DFT results

DFT (PBEsol) predicts that LiNa2CuSe2 [P-6m2] has a calculated smallest direct gap of 0.271 eV.

DFT (r2SCAN) predicts that cubic W3Ni [#221] has a volume of 14.4 Å³/atom.

DFT (PBE) predicts that tetragonal Y2PCl3 [#123] ((100) in-plane biaxial strain of +0.75%) (remark: doubtful) has a density of states within about 0.2 eV of the Fermi level of 0.251 states/eV per atom.

DFT (PBE) gives tetragonal Sc2AlN3 [#139] (under uniaxial strain of +2% in the [110] direction) an energy relative to the unstrained cell of 3.700 meV/atom and a uniaxial stress, positive in tension of 5.562 GPa.

DFT (r2SCAN) gives Pd6GeSi2 [P-62m] (+1.5% uniaxial strain along [11-20]) a lattice constant a of 6.543 Å, a lattice constant c of 3.492 Å, a density of 9.743 g/cm³, a mean distance to the nearest neighbour of 2.479 Å, a shortest distance from Ge to its first shell of neighbours of 2.504 Å and a longest distance from Ge to its first shell of neighbours of 2.634 Å.

DFT (PBEsol) predicts that monoclinic Ba4GaTaO8 [#12] (under uniaxial strain of +1.2% in the [100] direction) (remark: doubtful) has a mean electron mass of 1.50 m_e.

HSE06@PBE gives SnSiC2 [P3m1] a calculated smallest direct gap of 2.620 eV.

LAK gives L12 PtNi3 [#221] a calculated band gap of 0.00 eV.